DFT results

HfZrO4 [Pc, no. 7], La substituting for Hf neighboring an O-site vacancy, ferroelectric orthorhombic phase with alternating (001) planes of Hf and Zr, q = +2, S = 1/2, at the O site neighboring 2 Hf and 1 Zr at 2.11 Å on average, near-C1 symmetry by HSE06 (remark: the defect's images may have set the spin's place) -> N↑ − N↓ summed over all Hf atoms -0.03 electrons, N↑ − N↓ summed over all La atoms 0.01 electrons, N↑ − N↓ summed over all O atoms 1.03 electrons, N↑ − N↓ summed over all Zr atoms -0.01 electrons
monoclinic HfO2, Sr substituting for Hf neighboring an O-site vacancy, net charge -1, electron spin 1/2, host O site with 3 bonds to Hf averaging 2.08 Å, symmetry close to C1 by HSE06 -> N↑ − N↓ summed over all Hf atoms 0.53 electrons, N↑ − N↓ summed over all O atoms 0.31 electrons, N↑ − N↓ summed over all Sr atoms 0.16 electrons
hafnon (HfSiO4), La substituting for Hf, +1 charge state, S = 1, near-C1 symmetry by DD-PBE0 on HSE06 geometries (remark: the defect's images may have set the spin's place) -> N↑ − N↓ summed over all Hf atoms -0.04 electrons, N↑ − N↓ summed over all La atoms 0.01 electrons, N↑ − N↓ summed over all O atoms 2.06 electrons, N↑ − N↓ summed over all Si atoms -0.03 electrons